Computed values

tetragonal Fe3GaAl2 (P4/mmm) by PBEsol -> cell length a 2.851 angstrom, c-axis lattice parameter 8.525 angstrom, calculated density 6.979 g cm⁻³, mean nearest-neighbor separation 2.458 angstrom
LuBiO3 (R-3) by r2SCAN -> cell length a 5.924 angstrom, c-axis lattice parameter 14.68 angstrom, calculated density 9.643 g cm⁻³, mean nearest-neighbor separation 2.202 angstrom, minimum first-shell distance around Lu 2.188 angstrom, longest Lu bond length in the first coordination shell 2.302 angstrom
tetragonal CsAgI2 (P4/nmm) by MS0 -> theoretical bandgap 1.53 eV
rhombohedral AgAl4 (R-3m), +2% axial strain in the [11-20] direction by EAM (force field) (remark: without LO-TO splitting) -> highest phonon wavenumber at q = 0 (without LO–TO splitting) 289 cm-1
orthorhombic CdMnTe2 (Pmm2) by LDA (remark: not the ground state; doubtful: it includes the strain energy of another functional's geometry) -> ΔE_f 0.11 eV/atom
rhombohedral HgZn5S4Te2 (R3) by HISS -> theoretical direct band gap 1.979 eV
rhombohedral ordered Cs0.5Rb0.5SnBr3 (R32) by MS0 -> ΔE_f -1.33 eV/atom
Al8P7As (F-43m) by PBEsol -> average electron effective mass 0.30 m0
IrRhPt10 (C2/m) by r²SCAN+SOC -> electronic density of states near the Fermi level (within about 0.4 eV) 1.376 states/eV per atom
tetragonal Hf3Si2 (P4/mbm), (001) biaxial strain, ε = -0.5% by MS-PBEl -> mean atomic volume 17.7 A^3/atom
YTi5Al4 (P4/mmm), on the lattice of YSc5Al4 by LDA -> electronic density of states near the Fermi level (within about 0.2 eV) 1.671 states/eV per atom, spin polarization ratio near the Fermi energy 5.24 %, largest atomic spin magnetic moment 0.614 μB
tetragonal Lu2PtAg (P4/mmm) by PET-OMat-S (machine-learned potential) -> bulk modulus K 87 GPa
monoclinic ordered Cd0.25Hg0.25Zn0.5S (Cm) by evGW0@r²SCAN -> theoretical bandgap 2.19 eV
rhombohedral MgLu2GeO6 (R3), (0001) biaxial strain, ε = -2.4% by r2SCAN -> energy difference ΔE with respect to the unstrained lattice 16.58 meV atom⁻¹, average of the two in-plane principal stresses (tension taken as positive) -10.19 GPa
cubic ScAgZnAl (F-43m), (001) plane strained biaxially by +3%, remaining dimensions unchanged by r2SCAN (remark: doubtful: the average over energy may be far from the value at the Fermi level itself, and can even change the other way) -> electronic density of states near the Fermi level (within about 0.2 eV) 0.302 states/eV per atom
orthorhombic Sr2IrRuFe2Si4 (C222) by LDA -> net magnetization 0.00 μB per atom
tetragonal Pb2Fe2OS2F2 (I4/mmm), under 2 GPa by r2SCAN (remark: doubtful: the run may have ended in a false, metastable or unconverged electronic or spin state; without LO-TO splitting) -> highest phonon wavenumber at q = 0 (without LO–TO splitting) 549 cm-1
Ba3SeTe2 (Immm) by PET-MAD-S 1.6 (machine-learned potential) -> ΔE_f -2.24 eV/atom
trigonal RbFeO6Cl (P312) by PBEsol -> net magnetization 0.22 μB per atom
Ge5Pb3C6 (Cm) by PBEsol -> ΔE_f 0.70 eV/atom
cubic ordered Mg0.5Zn0.5RbF3 (Fm-3m) by PBEsol -> wavenumber of the lowest-lying optical phonon at the Brillouin zone centre (negative if imaginary) 105.4 cm-1, direction-averaged optical dielectric constant 2.378, directionally averaged long-wavelength refractive index 1.542, optical anisotropy Δn (n_e − n_o) 0.000
Rb2ZnSiTe4 (I-42m) by PBE0 (remark: without LO-TO splitting) -> highest phonon wavenumber at q = 0 (without LO–TO splitting) 368 cm-1
La2Mn2O3Te2 (I4/mmm), -2.4% biaxial strain in the (100) plane by PBEsol+SOC -> net magnetization 0.00 μB per atom
tetragonal TiRuIrSn (I-4m2) by OFR2 -> ΔE_f -0.57 eV/atom